Computed values

At the GGA-PBEsol level, the (100) face of AuNb8 (space group I4/mmm) (14.5 Å film) shows a surface energy per unit area of 3.04 J/m2.
According to rev-vdW-DF2, Hf_Ir^0 in Ir2HfSc2 (space group P-3m1) (45-atom cell) has an electronic DOS in a window of about ±0.4 eV centered on the Fermi energy of 0.658 states/eV per atom.
According to LDA, In_Mg (site 1 of 2) in high-pressure clinoenstatite (MgSiO3) (1 in 12) (remark: doubtful) has a total magnetization of the cell of 0.035 Bohr magnetons and a maximum site-projected spin moment of 0.010 Bohr magnetons.
At the r²SCAN level, Ti_Ba in cubic perovskite SnBaO3 (1 in 7) (remark: doubtful: the result may have an error that comes from the set-up or the analysis) shows a mean distance between the dopant and its 12 nearest neighbours of 2.787 Å.
At the r2SCAN+rVV10 level, Cu21Si2Ge (space group Immm) shows a mean atomic volume of 11.5 Å³/atom.
At the optB88-vdW level, V_Tc^0 (6-fold site) in C14 Laves phase Tc2Sc (space group P6_3/mmc) (36-atom cell) shows an electronic DOS in a window of about ±0.4 eV centered on the Fermi energy of 0.986 states/eV per atom.
According to r2SCAN+SOC, Cd3ZnS2Te2 (space group P3m1) (remark: doubtful: the gap is so narrow that the bands may be inverted) has a m_e* of 0.12 m0.
At the HISS level, BeP2 (space group C2/c) shows a mean atomic volume of 15.6 Å³/atom.
According to r²SCAN, Au3Nb13 (space group Amm2) has an electronic DOS in a window of about ±0.4 eV centered on the Fermi energy of 0.814 states/eV per atom.
According to r²SCAN, VNb4TaC3 (space group P3m1) has an a-axis length of 3.097 Å and a c of 14.68 Å.
At the r2SCAN+D4 level, a neutral P interstitial in In2Al3P2As3 (space group C2) (30-atom cell) shows a total magnetization of the cell of 1 Bohr magnetons and a maximum site-projected spin moment of 0.296 Bohr magnetons.
According to LDA, ZnPSeS2 (space group C2/m) (remark: doubtful: it includes the strain energy of another functional's geometry) has a ΔE_f of -0.42 eV/atom.
According to HSE, Au_Pt in Zn3Pt (space group Pmmn) (1 in 8) has an electronic DOS in a window of about ±0.4 eV centered on the Fermi energy of 0.230 states/eV per atom.
At the r²SCAN level, Vac_Co^0 in GaCoFeV (space group F-43m) (32-atom cell) (remark: doubtful) shows an electronic DOS in a window of about ±0.4 eV centered on the Fermi energy of 0.617 states/eV per atom, a spin polarization P close to the Fermi level of 6.83 %, a total magnetization of the cell of 7.247 Bohr magnetons and a maximum site-projected spin moment of 2.025 Bohr magnetons.
According to HSE, V_Hf^0 in AlIr2HfSr (space group I-4m2) (25-atom cell, from the pure elements) (remark: doubtful: it includes the strain energy of another functional's geometry) has a formation enthalpy of 3.39 eV.
At the HSE level, the (11-20) surface of RbCrSe2 (space group R-3m) (5.7 Å film) shows a magnetic moment of 0.75 μB per atom.
According to r2SCAN+SOC, the (11-20) face of Sn3Au3CuIn2 (space group P3m1) (4.6 Å film) (remark: doubtful: it includes the strain energy of another functional's geometry) has a surface energy per unit area of 0.59 J/m2.
According to MS-PBEl, C substituting for B (9-fold site) in ZrNbB2 (space group C2) (1 in 14) has an electronic DOS in a window of about ±0.4 eV centered on the Fermi energy of 0.351 states/eV per atom.
According to PET-OMat-S (machine-learned potential), a neutral Se interstitial in Y6CSe5 (space group C2/m) (36-atom cell, from the pure elements) has a formation enthalpy of 1.35 eV.
According to r2SCAN0, HfCa6S8 (space group Fm-3m) has a theoretical widest band gap in the vicinity of the Fermi level of 4.243 eV and a theoretical E_gap (HOMO-LUMO) of 4.243 eV.
At the TASK level, AlAgS2 (space group P3m1) shows a theoretical widest band gap in the vicinity of the Fermi level of 3.091 eV and a theoretical E_gap (HOMO-LUMO) of 3.091 eV. Experiment gives AlAgS2 (chalcopyrite, I-42d) a band gap of 3.13 eV.
At the HSE level, the (010) face of PbGe2F6 (space group C2/m) (10.4 Å film) shows an ionisation energy of 6.58 eV.
At the LDA level, As_Se (next to 1 Cr, 3 Na and 2 Sc) in CrScNa2Se4 (space group P2/m) (1 in 16) shows a theoretical E_gap (HOMO-LUMO) of 0.000 eV.
According to HSE12s, the (010) face of double perovskite TiZnLa2O6 (5.6 Å film) has an EA of 1.66 eV.